[PBEsol on HSE06 geometries] diamond cubic Si (Fd-3m), interstitial Co, charge 0, spin 1/2, about D3d symmetry, nucleus: Si with 4 Si at 2.36 to 2.37 Å, 3.52 Å from the atom with the most spin, mean of 2 alike (remark: not HSE06's ground state; another electronic state than HSE06's; not a gapped ground state in this method; the isotropic part lacks core polarization): ²⁹Si isotropic hyperfine coupling constant = -0.32 MHz, anisotropic part b of the silicon-29 hyperfine interaction (where A∥ = a + 2b) = -0.08 MHz
[r2SCAN on HSE06 geometries] 4H-SiC, silicon–magnesium defect pair (Si_C–Mg_Si), 4H polytype, charge -1, spin 1/2, on the quasi-cubic site of C and the quasi-cubic site of Si, about C3v symmetry, nucleus: Si with 4 C at 1.90 to 1.91 Å, 3.26 Å from the atom with the most spin (remark: the isotropic part lacks core polarization): ²⁹Si isotropic hyperfine coupling constant = -24.4 MHz, anisotropic part b of the silicon-29 hyperfine interaction (where A∥ = a + 2b) = -0.17 MHz